With r²SCAN, we obtain for the neutral V_Nb defect in hexagonal niobium copper selenide NbCuSe2 (P63mc) (32-atom cell) a mean density of states in a window of roughly ±0.4 eV centred on EF of 0.247 states/eV per atom. Calculations on orthorhombic indium bismuth sulfide In2BiS4 (Imma) with OFR2 yield a mean density of states in a window of roughly ±0.4 eV centred on EF of 0.261 states/eV per atom. With HSE06, we obtain for Ge substituting for Al in HfTiPd4Al2 (P-6m2) (1 in 8) a mean density of states in a window of roughly ±0.4 eV centred on EF of 0.410 states/eV per atom. Calculations on Mn2Fe4PdNi5 (P2/m) with HSEsol yield a mean density of states in a window of roughly ±0.4 eV centred on EF of 0.424 states/eV per atom, a spin polarization around the Fermi energy of -46.41 % and a maximum spin magnetic moment on a single atom of 3.815 μB.